Simulation summary

## PbFAt, Sb substituting for Pb in a sheet, 1 in 8
PBEsol results
substitution energy E_sub: 2.06 eV

## hexagonal Ti2ZnN in P6_3/mmc, molybdenum substitutional on titanium, site fraction 1/16
r2SCAN+SOC results
substitution energy E_sub: 1.72 eV

## LaCuO3 in R-3c, Te substituting for Cu, 1 in 8
PBEsol results
remark: doubtful
substitution energy E_sub: -2.25 eV

## Ni3N in P6322, Al substituting for Ni, 1 in 18
LDA results
remark: doubtful: it includes the strain energy of another functional's geometry
substitution energy E_sub: -0.88 eV

## tetragonal RhNi3Al4 in P4/mmm, palladium substitutional on rhodium, site fraction 1/4
OFR2 results
remark: doubtful: it includes the strain energy of another functional's geometry
substitution energy E_sub: 0.55 eV

## tetragonal Sr8AuP5 in I-4, selenium substitutional on phosphorus (site 2 of 2), site fraction 1/10
MACE-MPA-0 (machine-learned potential) results
substitution energy E_sub: -1.67 eV

## cubic Ti3Sn in Pm-3m, platinum substitutional on titanium, site fraction 1/24
r²SCAN results
substitution energy E_sub: -0.73 eV

## tetragonal CaRh2GaSi in I4mm, arsenic substitutional on silicon, site fraction 1/5
PET-OMAD-S (machine-learned potential) results
substitution energy E_sub: 0.31 eV

## Ga4Al4Te3Se5 in P3m1, Sb substituting for Te (site 1 of 3), 1 in 9
HSE06+D3(BJ) results
remark: doubtful: it includes the strain energy of another functional's geometry
substitution energy E_sub: 1.56 eV

## PdAu3In in C2/c, Cd substituting for In, 1 in 6
HSE06 results
remark: doubtful: it includes the strain energy of another functional's geometry
substitution energy E_sub: 0.24 eV

## tetragonal La2Cu4Ge3As in P4mm, silicon substitutional on germanium (site 1 of 3), site fraction 1/9
HSE06 results
substitution energy E_sub: -0.01 eV

## 1T-NbS2 in P-3m1, Pt substituting for Nb, 1 in 9
rVV10 results
substitution energy E_sub: 2.72 eV